Computed values

* orthorhombic ZrSi₂ (Cmcm, no. 63), anti-site disordering, long-range order parameter S = 0.76, with 1 fully ordered and 0 fully disordered: DFT-PBEsol (remark: the lattice partly rebuilt itself on relaxing) density of states at the Fermi level 0.31 states/(eV atom), energy above the perfect crystal 0.225 eV/atom
* cubic NiAl (Pm-3m, no. 221), randomly distributed P_Al substitutional defects, 12% of Al sites, equivalent to 6.1 per 100 total lattice sites: LDA on PBEsol geometries density of states at the Fermi level 0.35 states/(eV atom)